Formula  Case  Functional  Remark  Filled Kohn-Sham defect level relative to the conduction band minimum (charge -1, as a hydroxyl beside two trapped electrons) [eV]
H at an interstitial site in low-density amorphous InGaZnO4, ρ = 5.53 g cm⁻³  site-averaged  DD-PBE0  a learned potential made the glass; not checked against measurements; leaves out levels buried in the valence band, so may be too shallow; some of its traps are shallow in r2SCAN, and may ionise in a larger cell  -1.97